First-principles data

## amorphous-phase InGaZnO4, Ga atom (with a share of the trapped electrons; neighbours O at 1.83, 1.89 and 1.91 Å; nearest metal In at 2.66 Å; 1.68 Å from the defect) at an O vacancy (charge 0; the missing O was bonded to 1 In, 1 Ga and 1 Zn; nearest metals In at 1.6 Å, Ga at 1.7 Å, Zn at 2.2 Å, Zn at 3.0 Å and Ga at 3.6 Å)
r²SCAN ΔSCF results
remark: not checked against measurements; a learned potential made the glass
core-level Ga 2p binding-energy shift (relative to its element's mean in the defect-free film): 0.04 eV